Simulation summary

[CCSD(T)//ωB97X-D3(BJ)] the gas-phase protolysis AlH(CH3)I + HI → AlHI2 + CH4 (remark: the same calculation in ωB97M-V missed its lab check on activation energies; its basis overbinds saddles with such heavy atoms, so the barrier is probably too low): ΔH‡(298 K) relative to separated reactants on the singlet surface = 17.2 kJ/mol
[ωB97M-V//ωB97X-D3(BJ)] gas-phase oxidative addition Mo(EtCp)2 + NH3 → MoH(EtCp)2(NH2) (remark: this method missed its lab check on activation energies): ΔH‡(298 K) relative to separated reactants on the singlet surface = 74.2 kJ/mol